Calculated properties

compound; symmetry; case; functional; remark; result
rock-salt lithium chloride(110); Fm-3m; 3.6 Å film; SevenNet-l3i5 (machine-learned potential); -; E_surf 0.2 J m-2
Ge4SSeTe2; Pmm2; -; DFT-PBE; -; enthalpy of formation -0.1 eV atom⁻¹
Hf5ZrN6; P2/m; As substituting for N (As_N) (site 2 of 4), 1 in 12; MACE-MPA-0 (machine-learned potential); -; substitution energy 4.6 eV
CoFe(001); P2/c; 8.0 Å film; DFT-PBE; doubtful: it includes the strain energy of another functional's geometry; E_surf 2.8 J m-2
ordered Au3Sn0.5Ge0.5; Pmm2; Pb substituting for Sn (Pb_Sn), 1 in 4; PBE+D3; doubtful: it includes the strain energy of another functional's geometry; substitution energy 0.2 eV
ordered Ga0.5Al0.5N; P3m1; -; DFT-PBEsol; -; "lattice parameter along the a axis 3.148 Å; c-axis length 5.100 Å; crystallographic density Dx 4.732 g/cm^3; mean distance to the closest neighbouring atom 1.910 Å; average bond length from Ga to its 4 closest atoms 1.941 Å"
Hf2ZrTiS8; -; neutral S-site vacancy (V_S) (next to 1 Hf and 2 Ti) in a sheet, 36-atom cell, from the pure elements; DFT-PBE; doubtful: it includes the strain energy of another functional's geometry; formation energy 2.1 eV
LaRu2Si2; I4/mmm; Sb substituting for Si (Sb_Si), 25% Sb; rev-vdW-DF2; -; density of states within about 0.4 eV of the Fermi energy 0.473 states/eV per atom
tetragonal molybdenum(IV) oxide; -; -; DFT-PBEsol; doubtful; density of states within about 0.2 eV of the Fermi energy 0.535 states/eV per atom
MoSeTe; Pmn2_1; As substituting for Te (As_Te) (site 1 of 2), 25% As; r2SCAN+D3(BJ); -; density of states within about 0.4 eV of the Fermi energy 0.318 states/eV per atom
TiMo6; C2/m; (100) surface, 8.9 Å film; DFT (LDA); -; work function φ 4.3 eV
Cu2As; P4/nmm; (001) surface, 11.9 Å film; MACE-MPA-0 (machine-learned potential); -; E_surf 0.4 J m-2
BiCuSeO; P4/nmm; (100) surface, 7.7 Å film; DFT-HSE06; -; computed smallest direct gap 1.339 eV
TiPt2S2Se4; -; atomically thin sheet; DFT-r2SCAN; -; "lattice parameter along the a axis 3.604 Å; unit-cell parameter b 18.27 Å; mean distance to the closest neighbouring atom 2.441 Å; thickness d from the bottommost to the topmost atom 3.138 Å; average bond length from S to its 3 closest atoms 2.414 Å"
Cs2PbSnBr2Cl4; I4/mmm; -; PET-MAD-S 1.6 (machine-learned potential); -; highest Γ-point phonon frequency of the simulation cell 246.9 1/cm
ordered InSe0.5S0.5; P-3m1; -; PBE+D3(BJ); -; lowest optical phonon frequency at Γ (imaginary shown as negative) 19.23 1/cm